| Compound | Symmetry | Theory | Net moment [μB per atom] |
|---|---|---|---|
| ordered Sc₁.₅Ga₀.₅N | P6₃/mmc | r2SCAN meta-GGA | 0.00 |